Simulation summary

Task: estimate the DFT-PBEsol result for tetragonal Al$_2$BP$_3$ (space group I-4m2, #119) (shear strain of +6.75% between the [001] and [110] directions).
Answer: wavenumber of the lowest-lying optical phonon at the Brillouin zone centre (negative if imaginary) 117.6 cm-1, direction-averaged lattice contribution to the thermal conductivity at 300 K 37.17 W m-1 K-1, lattice contribution to the thermal conductivity normal to the c axis at 300 K 39.87 W m-1 K-1 and isotropic average of the lattice thermal conductivity tensor at 300 K in the absence of isotopic disorder 37.44 W m-1 K-1

Q: What does PET-MAD-S 1.6 (machine-learned potential) give for Ta3Ge4Si2 (space group C222)?
A: The wavenumber of the lowest-lying optical phonon at the Brillouin zone centre (negative if imaginary) is 112.8 cm-1.